{"formula": "Al1 Mo1 Ti1 Zn1", "sg": "Pmmm", "xc": "PBEsol", "Poisson's ratio (Hill average)": 0.281, "longitudinal speed of sound in a polycrystal [km/s]": 6.289, "transverse speed of sound in a polycrystal [km/s]": 3.469, "elastic Debye temperature [K]": 469.8}
{"formula": "Ir1 Sb1 Te1", "sg": "P213", "xc": "r2SCAN", "Poisson's ratio (Hill average)": 0.228, "longitudinal speed of sound in a polycrystal [km/s]": 4.804, "transverse speed of sound in a polycrystal [km/s]": 2.850, "elastic Debye temperature [K]": 333.7}